Simulation summary

WCoSb<sub>2</sub> in P6<sub>3</sub>/mmc
functional: r2SCAN meta-GGA
E<sub>f</sub>: 0.33 eV per atom

MgLa2NbO6 in R-3
functional: PBEsol+DMFT
largest paramagnetic-state d-shell local moment at long times: 0.774 μ_B
max. instantaneous d moment: 1.469 μ_B

CrTa<sub>7</sub> in C2/m
functional: PET-OMat-S (machine-learned potential)
remark: without LO-TO splitting
highest-frequency Γ mode without LO–TO splitting: 203 cm-1

Cu<sub>5</sub>Pt<sub>4</sub>Co<sub>3</sub> in P3m1, constrained to the Co<sub>3</sub>Ag<sub>4</sub>Cu<sub>5</sub> lattice
functional: SevenNet-0 (machine-learned potential)
elastic modulus C<sub>44</sub>: 17.85 GPa
Voigt-Reuss-Hill Poisson ratio ν<sub>VRH</sub>: 0.381
longitudinal sound speed in the polycrystalline material: 3.824 km s⁻¹
aggregate shear-wave velocity V<sub>S</sub>: 1.675 km s⁻¹
Debye temperature from elastic wave velocities: 234.1 K

Ru<sub>2</sub>PO<sub>5</sub> in I4<sub>1</sub>/amd
functional: r2SCAN meta-GGA
E<sub>f</sub>: -1.47 eV per atom

FeNb<sub>2</sub>Ta<sub>3</sub> in Cmmm, ferromagnetic (001) planes stacked antiferromagnetically
functional: HSE06 hybrid DFT
DOS within ~0.4 eV of E<sub>F</sub>: 0.877 states/eV per atom
maximum spin magnetic moment on a single atom: 2.858 μ_B

In in I4/mmm
functional: MN15-L
DOS within ~0.2 eV of E<sub>F</sub>: 0.445 states/eV per atom
⟨v<sub>F</sub>⟩: 15.21 10⁵ m/s

RhAgK<sub>2</sub>Cl<sub>6</sub> in Fm-3m
functional: PET-OMAD-S (machine-learned potential)
remark: without LO-TO splitting
highest-frequency Γ mode without LO–TO splitting: 321 cm-1

Hf2Fe2Ir2InGa in P-4m2
functional: PET-OMat-S (machine-learned potential)
elastic modulus C<sub>44</sub>: 92.14 GPa
Voigt-Reuss-Hill Poisson ratio ν<sub>VRH</sub>: 0.300
longitudinal sound speed in the polycrystalline material: 4.549 km s⁻¹
aggregate shear-wave velocity V<sub>S</sub>: 2.433 km s⁻¹
Debye temperature from elastic wave velocities: 324.0 K

BiSbO<sub>4</sub> in I4<sub>1</sub>/amd, constrained to the BiVO<sub>4</sub> lattice
functional: r2SCAN meta-GGA
elastic modulus C<sub>13</sub>: 144.2 GPa
elastic modulus C<sub>33</sub>: 346.7 GPa
elastic modulus C<sub>44</sub>: 27.25 GPa
Voigt-Reuss-Hill Poisson ratio ν<sub>VRH</sub>: 0.427
longitudinal sound speed in the polycrystalline material: 5.482 km s⁻¹
aggregate shear-wave velocity V<sub>S</sub>: 1.958 km s⁻¹

RuMoSi in P-6m2
functional: r2SCAN meta-GGA
E<sub>f</sub>: -0.34 eV per atom

C15 CaPd2 in Fd-3m
functional: r2SCAN meta-GGA
mass density: 7.417 g/cm3
average nearest-neighbor distance: 2.872 Å
length of lattice vector a: 7.680 Å
average Pd-site bond length (6 nearest neighbors): 2.715 Å
experiment: a = 7.665 Å (C15 Cu2Mg type)

PdOsHf<sub>2</sub>P<sub>2</sub> in P-4m2
functional: TPSS
E<sub>f</sub>: -0.58 eV per atom

Cd<sub>2</sub>Pb<sub>3</sub>Te<sub>5</sub> in R-3m
functional: MACE-MPA-0 (machine-learned potential)
E<sub>f</sub>: -0.38 eV per atom

Sc<sub>5</sub>Sb<sub>4</sub>Te in I4/m
functional: AM05
DOS within ~0.2 eV of E<sub>F</sub>: 0.277 states/eV per atom

rorisite (CaFCl), under biaxial strain of +2.4% in the (001) plane, other dimensions fixed
functional: GGA-PBEsol
strain energy E<sub>s</sub>: 8.000 meV atom⁻¹
mean in-plane stress σ<sub>∥</sub> (positive = tensile): 3.019 GPa